DFT results

hexagonal FeGe in P6/mmm, No. 191, niobium incorporated on the germanium sublattice (site 2 of 2), substituted fraction x = 1/18 by GGA-PBEsol => density of states N(E) averaged over approximately E<sub>F</sub> ± 0.4 eV 0.834 states/eV per atom, near-E<sub>F</sub> spin polarization -52.07 %, total spin magnetic moment of the cell 21.07 μB, maximum local spin moment 1.469 μB